Computed values

With r²SCAN, we obtain for Ga2TiO5 (P21) an elastic constant C44 of 106 GPa, an elastic constant C55 of 63.1 GPa, an elastic constant C66 of 75.8 GPa, an elastic constant C15 of 7.4 GPa, an elastic constant C25 of -18.8 GPa and an elastic constant C35 of -3.5 GPa. With r²SCAN, we obtain for Sr2ZnN2 (I4/mmm) (T = 300 K) a frequency below which phonons contribute 50% of κL in 100 nm grains of 92 cm-1 and a frequency below which phonons contribute 90% of κL in 100 nm grains of 188 cm-1. Calculations on hole transport in Fe3Al2Si4 (Cmcm) with r2SCAN with spin–orbit coupling (remark: The undoped crystal's own electrons and holes change the coefficient by 10 μV/K or more up to 10²¹ per cm³ at 300 K, up to 10²¹ at 600 K and up to 10²¹ at 900 K, and the second set's often at heavier doping and lower temperature too. Those values hang on the overlap, and on giving electrons and holes the same relaxation time) yield a thermopower at 600 K for a doping level of 1e+18 cm⁻³ of 2 μV K⁻¹, a thermopower at 600 K for a doping level of 1e+19 cm⁻³ of 2 μV K⁻¹, a thermopower at 600 K for a doping level of 1e+20 cm⁻³ of 2 μV K⁻¹ and a thermopower at 600 K for a doping level of 1e+21 cm⁻³ of 1 μV K⁻¹. With r²SCAN, we obtain for CuPSe (Pnma) a vibrational free energy at 50 K of 36 meV atom⁻¹, a vibrational free energy at 100 K of 32 meV atom⁻¹, a vibrational free energy at 200 K of 15 meV atom⁻¹, a vibrational free energy at 298 K of -13 meV atom⁻¹, a vibrational free energy at 600 K of -141 meV atom⁻¹ and a vibrational free energy at 1000 K of -368 meV atom⁻¹. Calculations on HfTi2S6 (P-31m) with r2SCAN+rVV10 yield an energy above hull (E_hull) of 14 meV atom⁻¹, a cohesive energy per atom of 5.48 eV/atom, a D_calc of 4.23 g/cm^3 and a formation energy with SOC of -1.598 eV/atom. With r2SCAN with spin–orbit coupling, we obtain for hole transport in SnBrCl (Pnma) a (PF/τ)_max (300 K) of 19 ×10¹⁰ W/(m K² s), a (PF/τ)_max (600 K) of 36 ×10¹⁰ W/(m K² s) and a (PF/τ)_max (900 K) of 44 ×10¹⁰ W/(m K² s). With PBEsol, we obtain for weberite-type Gd3NbO7 (Cmcm) (remark: has imaginary modes) a clamped-ion dielectric permittivity ε(∞) of 5.28, a refraction index of 2.30, a birefringence δ of 0.059, a below-gap reflectance of 0.155, an αe of 20.6 Å³ per formula unit and a frequency of the highest polar LO mode of 687 cm-1. With HSE06, we obtain for CaMg2AsP (P3m1) a clamped-ion dielectric permittivity ε(∞) of 7.28, a refraction index of 2.70, a birefringence δ of 0.053, a below-gap reflectance of 0.211 and an αe of 18.1 Å³ per formula unit. With r²SCAN, we obtain for NiCuAuZn (Pmmm) a ħω_p,a of 6.2 eV, a plasma energy ħω_p in the b direction of 5.8 eV and a plasma frequency ωp along c of 4.1 eV. Calculations on beta-NaFeO2-type magnesium tin nitride (T = 600 K) with r²SCAN yield a median heat-carrier MFP of 160 nm, a median group velocity vg of the heat carriers of 3.3 km/s and a median τph (heat carriers) of 41 ps. With r2SCAN+U and HSE06, we obtain for CaMnTi2O6 (P42mc) (remark: signs depend on the cell's orientation) a piezoelectric strain coefficient d15 of 4.5 pC/N, a piezoelectric strain coefficient d31 of -5.5 pC/N and a piezoelectric strain coefficient d33 of 22.9 pC/N. Calculations on hole transport in Hg2GeSiAs4 (I-4) with r2SCAN with spin–orbit coupling (remark: The undoped crystal's own electrons and holes change the coefficient by 10 μV/K or more up to 10¹⁹ per cm³ at 300 K, up to 10¹⁹ at 600 K and up to 10²⁰ at 900 K, and the second set's often at heavier doping and lower temperature too. Those values, of which some even have their sign reversed, hang on the gap, and on giving electrons and holes the same relaxation time. r2SCAN usually makes a gap too narrow) yield a thermopower at 300 K for a doping level of 1e+18 cm⁻³ of 26 μV K⁻¹, a thermopower at 300 K for a doping level of 1e+19 cm⁻³ of 173 μV K⁻¹, a thermopower at 300 K for a doping level of 1e+20 cm⁻³ of 90 μV K⁻¹ and a thermopower at 300 K for a doping level of 1e+21 cm⁻³ of 40 μV K⁻¹. With r²SCAN, we obtain for Nb3Se4 (P63/m) a ħω_p,a of 0.56 eV and a plasma frequency ωp along c of 2.9 eV. Calculations on holes in La2O2Se (P-3m1) with r2SCAN with spin–orbit coupling yield a thermopower at 900 K for a doping level of 1e+18 cm⁻³ of 687 μV K⁻¹, a thermopower at 900 K for a doping level of 1e+19 cm⁻³ of 489 μV K⁻¹, a thermopower at 900 K for a doping level of 1e+20 cm⁻³ of 296 μV K⁻¹ and a thermopower at 900 K for a doping level of 1e+21 cm⁻³ of 133 μV K⁻¹. With r2SCAN+U, we obtain for FeP2TeO8 (P-1) (remark: without LO-TO splitting) a highest Γ-point phonon frequency of 1231 cm-1. Calculations on Sc4Sn2CN (P-3m1) with PBEsol with spin–orbit coupling yield a critical temperature Tc (Coulomb pseudopotential μ* = 0.10) of 0.00 K and a critical temperature Tc (Coulomb pseudopotential μ* = 0.16) of 0.00 K.